Computed values

| formula | space group | case | functional | surface energy [J/m2] |
|---|---|---|---|---|
| Pb2SnS2Se | P3m1 | (11-20) surface, 6.4 Å film | MACE-MPA-0 (machine-learned potential) | 0.35 |